First-principles data

- amorphous HfO2 with 6.7 OH per 100 Å² of surface, reaction O-H* + Hf(NMe2)4 → O-Hf(NMe2)3* + HNMe2 (Hf(NMe2)4 = tetrakis(dimethylamido)hafnium) at a full inhibitor layer of butyl(dimethylamino)dimethylsilane (bound by SiMe2(nBu)(NMe2) + H* → SiC6H15* + C2H7N; 2.5 per nm²), 1.19 nm² surface unit cell: optB88-vdW//r2SCAN+rVV10 (remark: not checked against measurements; a surface atom is drawn up, over an unknown barrier; one patch of a glass that a learned potential made) reaction energy to the adsorbed products, relative to the separated reactants 0.97 eV
- bare ruthenium(0001), reaction Ru(acac)3 → Ru(acac)2* + acac* (Ru(acac)3 = tris(acetylacetonato)ruthenium) at a full inhibitor layer of aniline (bound by aniline → C6H6N* + ½ H2; 1.9 per nm²), less one molecule per cell,, 1.57 nm² surface unit cell: r2SCAN+rVV10 (remark: not checked against measurements) ΔE‡ relative to the separated reactants -2.18 eV, Ea from the adsorbed state 0.98 eV, ETS(inhibited) − ETS(uninhibited), each at its best site 1.81 eV, reaction energy to the adsorbed products, relative to the separated reactants -2.45 eV
- β-Si3N4(0001) slab with surface densities of 6.0 nm⁻² for Cl and 6.0 nm⁻² for NH, reaction Cl* + Hf(NEtMe)4 → NEtMe* + HfCl(NEtMe)3 (Hf(NEtMe)4 = tetrakis(ethylmethylamido)hafnium), lateral cell area 1.50 nm², under 10 Pa of gas: transition-state theory on ωB97M-V//r2SCAN+rVV10 (remark: not checked against measurements) lg(k_des/s⁻¹) for gaseous product desorption, T = 250 °C 12.6
- W(110), with half a layer of O in threefold hollows (2×1), reaction Hf(NMe2)4 → Hf(NMe2)3* + NMe2* (Hf(NMe2)4 = tetrakis(dimethylamido)hafnium) at a full inhibitor layer of butanethiol (bound by BuSH → C4H9S* + ½ H2; 5.3 per nm²), 1.70 nm² cell: optB88-vdW//r2SCAN+rVV10 (remark: not checked against measurements; from a constrained structure, not a true saddle) ΔE‡ relative to the separated reactants 5.38 eV, Ea from the adsorbed state 6.21 eV